First-principles data

With DFT-HSE06, we obtain for a F dopant on an O site (site 1 of 2) in CdBi2PbO6 (R3, rhombohedral) (substitution level 1/24) (remark: doubtful: the cells may differ in a second way, such as a distortion that only some of them made, so their differences needn't come from the stated change) an energy of substitution of -1.44 eV.

Calculations on an In dopant on an Al site (next to 6 Al and 6 V) in V2Al3 (P4/m, tetragonal) (substitution level 1/18) with r²SCAN+rVV10+SOC (remark: doubtful: it includes the strain energy of another functional's geometry) yield an energy of substitution of 1.05 eV.

Calculations on a Ni dopant on a Pd site (12-fold site) in La3Pd5Si (C2/m, monoclinic) (substitution level 1/20) with DFT-HSE06 (remark: doubtful: it includes the strain energy of another functional's geometry) yield an energy of substitution of 1.21 eV.

With vdW-DF, we obtain for a W dopant on a Nb site (site 3 of 5) in ordered NbAs0.5P0.5 (C2, monoclinic) (substitution level 1/16) (remark: doubtful: it includes the strain energy of another functional's geometry) an energy of substitution of 1.50 eV.

With DFT-HSE06, we obtain for a Ga dopant on a Sb site in Au3Sb2 (R-3m, rhombohedral) (substitution level 1/14) an energy of substitution of -0.19 eV.

With DFT-HSE06, we obtain for Mg substituting for Ag (site 1 of 2) in Ag3BiSe4 (I-42m) (1 in 12) an energy of substitution of -2.33 eV.

With DFT-PBEsol, we obtain for N substituting for O in GdCu2O4 (I41/a) (1 in 16) an energy of substitution of 3.56 eV.

Calculations on an O dopant on a N site (next to 1 Al) in In3AlN3P (P3m1, trigonal) (substitution level 1/12) with DFT-HSE06 yield an energy of substitution of -1.96 eV.

With MACE-MPA-0 (machine-learned potential), we obtain for a Zn dopant on a Pt site (site 1 of 7) in Pt11Al5 (P2/m, monoclinic) (substitution level 1/22) an energy of substitution of -0.37 eV.

With DFT-HSE06, we obtain for a W dopant on a Si site in A15 Mo3Si (Pm-3n, cubic) (substitution level 1/8) (remark: doubtful: it includes the strain energy of another functional's geometry) an energy of substitution of 2.67 eV.

With DFT-HSE06, we obtain for a Sr dopant on a Ca site in Ca2In8Sn (Cmmm, orthorhombic) (substitution level 1/6) an energy of substitution of 0.09 eV.

Calculations on a Hf dopant on a Ti site (site 1 of 2) in Ni3Ti-type TiPd3 (substitution level 1/12) with r²SCAN+SOC (remark: doubtful: it includes the strain energy of another functional's geometry) yield an energy of substitution of -0.77 eV.